Simulation summary

Mo(110) (clean surface), C atom (bonded to 2 C and Co, and to Mo of the surface) of intact adsorbed dicobalt hexacarbonyl tert-butylacetylene, 0.65 nm⁻² coverage
functional: r²SCAN+rVV10
remark: partly dissociated, with a bond stretched by over 18%
shortest C–C bond length: 1.43 Å
upper end of the C–C bond-length range: 1.52 Å
d_C-Co: 1.99 Å
C–Mo bond length to the surface: 2.13 Å
vertical distance above the highest heavy atom of the adsorbate-free surface: 2.2 Å